Calculated properties

At the r2SCAN+rVV10 level, Cu2HgSnTe4 (I-42m) shows a density ρ of 6.68 g/cm³, a decomposition energy (negative if stable) of 2 meV/atom and an atomization energy per atom of 2.98 eV/atom. In experiments on it, the density is 6.81 g/cm³ (tetragonal, calculated from lattice parameters, X-ray diffraction).